Simulation summary

TS3 of aqueous Si-Ge bond cleavage in Si(OH)3-GeH3 (a SiGe cluster model) by HF with H3O⁺, 3 further explicit waters, etchant at 1 mol/L, its parts already together, associative path; at this point: 2 H transfers by ωB97M-V/SMD//B3LYP-D4 → intrinsic atomic orbital charge on the central Si 2.01 e, intrinsic atomic orbital charge on the leaving Ge -0.19 e
Si(OH)F2-GeH3 SiGe cluster at the third intermediate of aqueous F⁻ cleavage of its Si-Ge bond, 3 further explicit waters, etchant at 1 mol/L, associative path; at this point: with the bond broken and a new group on the center by ωB97M-V/SMD//B3LYP-D4 → intrinsic atomic orbital charge on the central Si 2.06 e, intrinsic atomic orbital charge on the leaving Ge -0.35 e
intermediate in the aqueous cleavage of the Si-C bond of Si(CH3)(OH)2-CH3 (a cluster model of a low-k organosilicate) by water, 3 further explicit waters, in pure water, dissociative path; at this point: with the bond broken and nothing in its place by ωB97M-V/SMD//B3LYP-D4 → intrinsic atomic orbital charge on the central Si 1.77 e, intrinsic atomic orbital charge on the leaving C -0.68 e